{"formula": "LaMnN₃", "sg": "P1̄", "xc": "r2SCAN", "gap slope with pressure [meV/GPa]": -29.9, "theoretical gap slope with log volume [eV]": 2.69, "theoretical least direct gap slope with log volume [eV]": 2.39, "log moment slope with log volume": 1.07, "hydrostatic bulk modulus [GPa]": 90.1}
{"formula": "BiRuO4", "sg": "Pc", "xc": "r2SCAN", "gap slope with pressure [meV/GPa]": -14.5, "theoretical gap slope with log volume [eV]": 1.91, "theoretical least direct gap slope with log volume [eV]": 3.27, "log moment slope with log volume": 0.65, "hydrostatic bulk modulus [GPa]": 132}